Simulation summary

With DFT-PBEsol, we obtain for La4Pd3O8 in I4/mmm (+1.6% biaxial strain in the (001) plane) a mean density of states in a window of roughly ±0.4 eV centred on E$_F$ of 0.154 states/eV per atom, a strain energy per atom of 9.217 meV atom⁻¹ and a mean biaxial stress (tension positive) of 6.308 GPa.